Simulation summary

formula  case  theory  remark  reaction energy of the ligand's uptake [eV]
non-crystalline SiO2 with 4.1 F atoms per square nanometre  reaction Si* + F* + HBr(g) → SiBr* + HF(g) at a top Si atom (originally bonded to 3 O and 1 F), 1.45 nm² surface cell  HSE06-D3(BJ)//r2SCAN+rVV10  not checked against measurements; one patch of a glass that a learned potential made  0.52
amorphous HfF4  reaction Hf(CH3)2* + F* + CH4(g) → Hf(CH3)3* + HF(g) at a top Hf atom (originally bonded to 6 F), 1.39 nm² cell  rev-vdW-DF2//r2SCAN+rVV10  not checked against measurements; one site of one small amorphous model  2.81
surface-fluorinated β-Ga2O3(010), 11.6 F nm⁻²  reaction Ga* + F* + Htfac(g) → Ga(tfac)* + HF(g) (tfac = trifluoroacetylacetonate) at a top Ga atom (originally bonded to 3 F and 2 O), 1.37 nm² surface cell  RPBE//r2SCAN+rVV10  not checked against measurements; a state may be metastable; the surface is metastable, as it has a lower form  0.31
CoCl2(10-14)  reaction Co* + DME(g) → Co(DME)* (DME = 1,2-dimethoxyethane) at a top Co atom (originally bonded to 5 Cl), 1.49 nm² surface cell  ωB97M-V//r2SCAN+rVV10  not checked against measurements  -1.21